DFT results

ordered MgSe0.5S0.5 [Pnma], gap: HSE06, wavelength: 589, thickness: 500 by r2SCAN with independent particles and HSE06's gap, where absorption reaches 1 per μm => photon energy at which the absorption coefficient reaches 1 μm⁻¹ 3.77 eV